DFT results

rhombohedral Ni2B3S3 in R-3 by DFT-PBE -> volume 12.8 Å³/atom